Calculated properties

compound  symmetry  case  functional  remark  result
3R delafossite YCuO₂  -  Bi replacing Cu, 1 in 13  PBEsol  -  net spin moment of the cell 2 μB
Na₂NiFeF₇ weberite  -  Co replacing Ni, 1 in 4  HSE06  not the ground state  theoretical gap between filled and empty levels 2.412 eV; net spin moment of the cell 29 μB; largest spin moment on one atom 4.272 μB
Fe₃Co₂Pt₃Ni₄  Pm, No. 6  -  WC  -  density of states within about 0.4 eV of the Fermi level 0.821 states/eV per atom; spin polarisation near the Fermi level -45.95 %; largest spin moment on one atom 2.883 μB
NbS₂ (niobium(IV) sulfide)  P-6m2, No. 187  ultrathin sheet, 2 layers  vdW-DF-C09  -  density of states within about 0.2 eV of the Fermi level 0.859 states/eV per atom
(100)-oriented SrTaIr surface  P4/nmm, No. 129  11.3 Å film  vdW-DF2  -  work function 2.7 eV
(010)-oriented ordered Mg₀.₇₅Zn₀.₂₅O surface  Cm, No. 8  8.2 Å film  HSE06  -  mean distance to the nearest neighbour 1.921 Å; distance between the film's outermost nuclei 6.533 Å; shortest distance between two atoms 1.869 Å
Au4Ag  I4/mmm  Li substituting for Ag, 1 in 5  r2SCAN  -  substitution energy -1.0 eV
GdSF (gadolinium sulfofluoride)  P4/nmm, No. 129  neutral Li at an interstitial site, 24-atom cell, from the pure elements  SevenNet-l3i5 (machine-learned potential)  -  defect formation energy 0.7 eV
(010)-oriented Sr₃RuC₄ surface  C2/m, No. 12  3.7 Å film  HSE06  -  theoretical band gap 0.7 eV
Sr₂FeNbO₆ (strontium iron niobate)  P2₁/c, No. 14  neutral missing Nb atom, 40-atom cell  PBEsol  not the ground state; doubtful: the moment doesn't fit the electron count, so bands are partly filled on this k-mesh  net spin moment of the cell 14.26 μB; largest spin moment on one atom 3.103 μB
(110)-oriented Ti₂WAl surface  P4/mmm, No. 123  11.4 Å film  r2SCAN  -  mean distance to the nearest neighbour 2.699 Å; distance between the film's outermost nuclei 9.269 Å; shortest distance between two atoms 2.618 Å
Fe2Pt2Ni3  I4/mmm  (001) surface, 12.4 Å film  r2SCAN  -  density of states within about 0.2 eV of the Fermi level 0.938 states/eV per atom; spin polarisation near the Fermi level -63.89 %; largest spin moment on one atom 3.171 μB
InSiS₃  P-31m, No. 162  Al replacing Si, 1 in 6  LDA  -  theoretical gap between filled and empty levels 0.000 eV
Hf2Nb3C2N3  C2/m  (100) surface, 18.4 Å film  HSE06  -  theoretical band gap 0.0 eV
(001)-oriented Au₅Ag₂ surface  C2/c, No. 15  3.7 Å film  r2SCAN  -  work function 4.7 eV
SrV4O10  P-1  Ru substituting for V (site 3 of 4), 1 in 8  PBEsol  -  net spin moment of the cell 5 μB; largest spin moment on one atom 0.915 μB